Calculated properties

At the BEEF-vdW level, the neutral point defect Hᵢ in dihafnium nitride (Hf₂N) (space group Pnnm) (24-site supercell) shows an electronic DOS in a window of about ±0.4 eV centered on the Fermi energy of 0.423 states/eV per atom. At the DFT-r2SCAN level, Pb substituting for Mg in Mg2YPd5 (space group I4/mmm) (1 in 8) shows an electronic DOS in a window of about ±0.4 eV centered on the Fermi energy of 0.317 states/eV per atom. At the HISS level, a (112̄0) slab of NiAgF₂ (space group R3̄m) (4.4 Å thick) (remark: doubtful: this k-mesh is coarse for a metal) shows a work function of 2.98 eV. According to SevenNet-l3i5 (machine-learned potential), the (101) surface of SrNi4Sn2 (space group I4/mcm) (10.9 Å film) has a surface energy γ of 0.97 J/m².